Calculated properties

Crystal	Space group	System	Functional	Remark	Surface energy [J/m²]
BiSc(BO3)2	R-3	(11-20) surface	r2SCAN	-	0.79
HfGeSe3(01-12) surface	R-3, No. 148	-	r2SCAN+rVV10	-	0.43
Zr6O11(010) surface	Pmm2, No. 25	-	r2SCAN	-	1.59
GeAs(0001) surface	R-3m, No. 166	-	r2SCAN	-	0.14
K2HgO2	I4/mmm	(110) surface	r2SCAN+D4	-	0.28
ZrNbTe8(310) surface	P4/mcc, No. 124	-	r2SCAN+rVV10	perhaps lowered by a distortion	0.40
K2NiF4-type Sr2CoO4(001) surface	-	-	r2SCAN	-	0.63
Tl2GaAlTe4(110) surface	I-42m, No. 121	-	r2SCAN+rVV10	-	0.30